First-principles data

We ran DFT-HSE06 on a N substitutional on P (site 1 of 2) in ordered Ga0.6Al0.4P0.4As0.6 [Cm] (1 out of 6) and found that its theoretical max. energy gap near E_F is 1.694 eV and its theoretical electronic gap between occupied and empty levels is 1.694 eV. When the neutral Ag self-interstitial in Au3Ag2 [I4/mmm] (25-atom supercell, Ag-rich conditions) is calculated with rMS-RPBEl (remark: doubtful: it includes the strain energy of another functional's geometry), the formation enthalpy is 3.49 eV. We ran DFT-HSE06 on the (10-10) facet of Cu4Zn3Al2 [P-3m1] (10.8 Å thick layer) (remark: doubtful: it includes the strain energy of another functional's geometry) and found that its γ_surf is 1.30 J/m^2. When Ti3NbRu4 [P4/mmm] is calculated with DFT-HSE06 (remark: doubtful: it includes the strain energy of another functional's geometry), the enthalpy of formation is -0.85 eV/atom. When a (0001) film of Mg2CuAl (about 13 Å thick (on the ordered crystal's own axes), with Zn for the outermost Mg) is calculated with DFT-HSE06, the theoretical band gap E_g is 0.00 eV. We ran DFT-HSE06 on the (100) surface of NbZnGa [P4/nmm] (3.7 Å film) (remark: doubtful: it includes the strain energy of another functional's geometry) and found that its γ_surf is 1.84 J/m^2. When a S substitutional on P in ordered In0.75Al0.25P0.5Sb0.5 [Amm2] (8.33% S doping) is calculated with DFT-PBEsol, the theoretical electronic gap between occupied and empty levels is 0.000 eV. When a Ge substitutional on Sb (site 2 of 5) in Ga2Al4AsSb5 [C2] (1 out of 15) is calculated with SOGGA (remark: doubtful: it includes the strain energy of another functional's geometry), the energy of substitution is 0.69 eV. When the (11-20) facet of Sc2SiS [R-3m] (3.7 Å thick layer) is calculated with DFT-PBEsol, the valence band maximum below the vacuum level is 4.26 eV. We ran DFT-HSE06 on SnGe6Si [Amm2] and found that its theoretical max. energy gap near E_F is 0.256 eV and its theoretical electronic gap between occupied and empty levels is 0.256 eV. When a N substitutional on C (site 5 of 6) in TiMo3Si2C6 [P3m1] (1 out of 24) is calculated with PET-MAD-S 1.6 (machine-learned potential), the energy of substitution is -1.30 eV. We ran DFT-PBEsol on the (100) surface of ZrCoSi [P4/nmm] (13.0 Å film) and found that its electronic density of states near the Fermi level (within about 0.2 eV) is 0.703 states/eV per atom. When CsH6AsC2Se2 [C2/c] is calculated with DFT-HSE06, the theoretical max. energy gap near E_F is 3.454 eV and the theoretical electronic gap between occupied and empty levels is 3.454 eV. When the (111) facet of vacancy-ordered double perovskite K2TiCl6 (5.6 Å thick layer) is calculated with DFT-r2SCAN, the valence band maximum below the vacuum level is 7.20 eV. When the (11-20) surface of Sc4Ag2ZnGa [R-3m] (4.7 Å film) is calculated with DFT (LDA), the E_vac − E_F is 3.95 eV. We ran DFT-r2SCAN on neutral Mg on the Zn site (14-fold site) in MgCu3Zn9 [P-1] (cell size N_atoms = 26) and found that its electronic density of states near the Fermi level (within about 0.4 eV) is 0.271 states/eV per atom. When a slab cut parallel to the (100) plane of Mn2ZrGe2 (thickness ≈ 8 Å, indices referred to the ordered cell) is calculated with DFT-PBEsol, the theoretical band gap E_g is 0.00 eV. We ran rev-vdW-DF2 on a two-dimensional (2D) nanosheet of ScGeTe4 [Cmc2_1] (1 layer thick) and found that its enthalpy of formation is -0.41 eV/atom. When the (010) facet of ordered Cd0.5Zn0.5S [Pmc2_1] (20.6 Å thick layer) is calculated with BEEF-vdW, the electron affinity χ is 4.39 eV. We ran DFT-HSE06 on a neutral Sb vacancy (7-fold site) in CaCu6Sb4 [P3] (relative to the pure elements, supercell of 33 atoms) (remark: doubtful: it includes the strain energy of another functional's geometry) and found that its formation enthalpy is 0.21 eV. When a Ba substitutional on La in LaIrAl6 [P4/mmm] (1 out of 4) is calculated with DFT-HSE06, the energy of substitution is 1.29 eV. We ran DFT-PBEsol on the (110) facet of TiVWMn [F-43m] (4.2 Å thick layer) and found that its electronic density of states near the Fermi level (within about 0.2 eV) is 1.337 states/eV per atom. We ran DFT-r2SCAN on the (110) facet of MnPd3Al4 [P4/mmm] (6.3 Å thick layer) (remark: doubtful) and found that its γ_surf is 1.41 J/m^2. When the (110) surface of Sc3HfCu2 [P4/mmm] (9.0 Å film) is calculated with r²SCAN+SOC, the E_vac − E_F is 3.41 eV.